First-principles data

Crystal; Space group; Case; Functional; Volume [Å³/atom]
Pb2SnZn3As3Sb3; #8; -; PBEsol; 28.4
IrSrBa2Se6; #225; -; GAM; 31.7
MnAgKCl6; #149; -; r2SCAN; 28.0
PbRh2Cr; #139; +1% (001) biaxial strain; r2SCAN; 16.1